Simulation summary

reaction Mo(PhEt)* + O* → Mo(cyclo[C(CHCH3)CHCHCHCHCH])* + OH* on Mo(111), PhEt: ethylbenzene by rev-vdW-DF2 (remark: this method missed its lab check) => activation barrier with respect to the separately adsorbed reactants 0.98 eV
amorphous SiO2 bearing 4.1 OH groups per square nanometer, O atom (in a molecule with no bond to the surface; bonded to H and P) of intact adsorbed BuPO3H2, areal coverage of 0.69 per square nanometer by HSE06 ΔSCF on r²SCAN+rVV10 geometries (remark: not checked against measurements; one small patch, and a learned potential made the glass; the surface is metastable, as it has a lower form) => core-level O 1s binding-energy shift (relative to O bonded to H and P in gaseous BuPO3H2) 0.05 eV
the gas-phase ion-pair formation e⁻ + GeH(SiH3) → GeH⁺ + SiH3⁻ + e⁻ by CCSD(T)//ωB97X-D3(BJ) (remark: not checked against measurements) => thermodynamic energy threshold E_thr at 0 K 8.81 eV
Si (001) (2×1 phase, H-capped elsewhere), band of the symmetric Si-H stretch of SiH3 bonded to Ge (one mode per cell) at the reacting site after the step SiH3Cl(g) → SiH3* + Cl* (at neighbouring atoms of two dimers in one row (bare Ge and bare Ge)), simulation cell of 2.4 nm² by rev-vdW-DF2 (remark: not checked against measurements; the product may have lower forms) => IR intensity per cell with the field normal to the surface 19 km/mol
B substituting for Si at the Σ3 (112)[1-10] symmetric tilt grain boundary in fluorite CoSi2, solute coverage 2.89 atoms/nm² by r²SCAN + Landauer transport (remark: this method missed its lab check on pure metals' clean boundaries; may not be converged) => increase in resistance-area product over the clean boundary 0.2 fΩ m², area-normalized resistance 1.91 fΩ m², mean probability of electron backscattering at the interface 60.7 %, area-normalized Landauer conductance 0.3187 ×10¹⁵ S/m²
ZnO:Br (P63mc, [Br] = 1.2×10²¹ cm⁻³, 2.78% of O sites), periodic neutral impurities, r2SCAN lattice of the undoped host, spin-orbit coupling neglected by r²SCAN (remark: not checked against measurements) => E_F relative to the CB edge (undoped host, equal number of excess electrons, jellium countercharge) 1.222 eV
GaAs (F-43m) with Be replacing 3.12% of the Ga atoms (6.9×10²⁰ cm⁻³), periodic neutral impurities, r2SCAN lattice of the undoped host, spin-orbit coupling neglected by r²SCAN (remark: the same calculation in HSE06 missed its lab check) => theoretical doping-induced band gap change between the host-like band edges 0.030 eV
β-Si3N4(0001) terminated with 6.0 NH2 and 6.0 NH groups per nm², reaction N-H* + Si(nPr)Cl3 → N-Si(nPr)Cl2* + HCl (first ligand exchange), surface supercell of 1.50 nm² by ωB97M-V//r²SCAN+rVV10 (remark: r2SCAN+rVV10 missed its lab check on barriers) => barrier height referenced to the adsorbed state 0.55 eV, energy of the transition state above the separated reactants -0.04 eV
Al(EtCp)(CH3)2 adsorbed on Al/Ni-terminated NiAl(110) by r²SCAN+rVV10//rev-vdW-DF2 (remark: the same calculation in rev-vdW-DF2 missed its lab check on binding energies) => harmonic ΔG_ads at 200 °C, 10 Pa -0.10 eV, harmonic ΔG_ads at 300 °C, 10 Pa 0.22 eV, harmonic ΔG_ads at 400 °C, 10 Pa 0.54 eV
bond scission in MoO2Br2* yielding MoO2Br* + Br* on hexagonal MoSi2(10-11) terminated by Si atoms by harmonic transition-state theory on r²SCAN+rVV10//rev-vdW-DF2 (remark: the same calculation in rev-vdW-DF2 missed its lab check on barriers) => log10(k_1/s⁻¹), forward step, T = 200 °C 12.0, log10(k_1/s⁻¹), forward step, T = 300 °C 12.1, log10(k_1/s⁻¹), forward step, T = 400 °C 12.1, log10 of the reactive uptake coefficient per gas-surface collision at T = 300 °C 0.0
RuCp2 adsorbed on bare Ti(0001), non-dissociative adsorption, θ = 0.84 nm⁻² by rev-vdW-DF2 (remark: the program warned about an electronic state; partly dissociated, with a bond stretched by over 18%; at best metastable, as a reacted form is lower in r2SCAN+rVV10) => length of the shortest adsorbate-to-surface Ru-Ti bond 2.53 Å
reaction YCl3(PH3)(g) → YCl2(PH3)(g) + Cl(g) by CCSD(T)//ωB97X-D3(BJ) (remark: not checked against measurements) => BDE(0 K) 5.84 eV
the gas-phase dissociation WBr4⁻ → WBr3 + Br⁻ by ωB97M-V//ωB97X-D3(BJ) (remark: not checked against measurements) => reaction energy for dissociation at 0 K 2.38 eV
clean Ru(0001) surface, reaction Ru(C6H6)(chd) → C12H13Ru* + H* (by C-H scission; Ru(C6H6)(chd) = (benzene)(1,3-cyclohexadiene)ruthenium), 1.01 nm² supercell, gas pressure 10 Pa by transition-state theory on optB88-vdW//r²SCAN+rVV10 (remark: r2SCAN+rVV10 missed its lab check on sticking probabilities; crowded by its periodic images; the adsorbed molecule has a nearly broken bond) => Arrhenius activation energy E_a with the adsorbed state as initial state, T = 250 °C 0.69 eV, log10 of the rate constant from the adsorbed state in s⁻¹ at 250 °C 8.2
bond scission of adsorbed CCHCHCHC that gives CCHCHCC* and H* on iridium (211) by optB88-vdW//rev-vdW-DF2 (remark: the same calculation in rev-vdW-DF2 missed its lab check) => E_a from the adsorbed reactant 0.96 eV
clean Cu(111) surface, surface Cu atom (bonded to 9 Cu, and to Cl and Mo of the adsorbate; 0.1 Å above the adsorbate-free surface's top heavy atom) beside intact adsorbed MoO2Cl2, areal coverage of 1.14 per square nanometer by RPBE ΔSCF on r²SCAN+rVV10 geometries (remark: its lab check passed, but had no case like this; partly dissociated, with a bond stretched by over 18%; at best metastable, as a reacted form is lower) => Fermi-referenced Cu 2p3/2 XPS binding energy calibrated to a single measured peak 932.59 eV, copper 2p3/2 core-electron binding energy shift (ΔCEBE) from the same level in the substrate -0.22 eV
titanium-doped ZrO2 in the polar Pca2_1 phase, Ti on 6.25% of cation sites, ε = -3% (biaxial), (001) film, Zr30Ti2O64 SQS supercell, uniform P reversal, spacer and polar layers trading places by LDA (remark: the same calculation in r2SCAN+rVV10 missed its lab check; real films switch at far lower fields) => intrinsic coercive field from max. dE/dP along the path, forward switching 11.5 MV/cm, E_c (intrinsic, max. path slope, backward) 11.5 MV/cm
gas-phase reaction Si(CH3)3(OCH3) + SiF(OH)(OSiH3)2 → Si(CH3)3(OSiF(OSiH3)2) + CH3OH, second reactant: a molecular model of a silanol beside a fluoride; surface modeled: silica by transition-state theory with Eckart tunneling on PBE0-D3(BJ)//ωB97X-D3(BJ) (remark: not checked against measurements) => log10 k at 100 °C (high-pressure limit, k in cm³ molecule⁻¹ s⁻¹) -30.1, log10 k at 200 °C (high-pressure limit, k in cm³ molecule⁻¹ s⁻¹) -27.4, log10 k at 300 °C (high-pressure limit, k in cm³ molecule⁻¹ s⁻¹) -25.7, log10 k at 400 °C (high-pressure limit, k in cm³ molecule⁻¹ s⁻¹) -24.5
Si32P4O74 model of phosphosilicate glass with one phosphorus atom per eight silicon atoms, one H2O molecule, energetically preferred site in one glass model, centered 2.53 Å from the nearest atom of the unperturbed network, closest approach H–O at 1.72 Å by rev-vdW-DF2 on r²SCAN+rVV10 geometries (remark: not checked against measurements; the glass is a bond-switching model) => dissolution energy (referenced to the free gas, negative if favorable) -0.53 eV
gas-phase reaction SeCl(SMe) → SeCl + SMe by ωB97M(2)//PBE0-D3(BJ) (remark: not checked against measurements) => BDE at 298 K 240.3 kJ/mol
Cu2O(100) with 5.6 bridging OH per nm² (a model of copper's native oxide), tetrakis(dimethylamido)hafnium adsorbed on a full inhibitor layer of aniline (bound by aniline + OH* → C6H6N* + H2O; 4.2 per nm²), 1.43 nm² cell by r²SCAN+rVV10 => closest Hf···H contact, Hf of the molecule to H of an inhibitor 3.34 Å, z(Hf, precursor) − z(top heavy atom, undisturbed layer) 3.2 Å, net molecular charge in the adsorbed state (Bader partitioning) 0.01 e
gaseous MoCl3(PMe3)2⁻, triplet, anion of: trichlorobis(trimethylphosphine)molybdenum by B2GP-PLYP-D3(BJ)//ωB97X-D3(BJ) (remark: the singlet is spin-contaminated, so the true gap is probably about twice this) => triplet-to-singlet electronic energy change 0.32 eV
reaction RhCp(CO)* → Rh(Cp)* + CO* on Si-terminated MnP-type RhSi(011) (axes b < a < c) by optB88-vdW//rev-vdW-DF2 (remark: the same calculation in rev-vdW-DF2 missed its lab check) => E_a from the adsorbed reactant 0.03 eV
dissociative electron attachment to gas-phase RuH2Cl yielding RuHCl⁻ + H by r²SCAN-D4//ωB97X-D3(BJ) (remark: not checked against measurements; a species has a lower, rearranged form) => thermodynamic energy threshold E_thr at 0 K 0.49 eV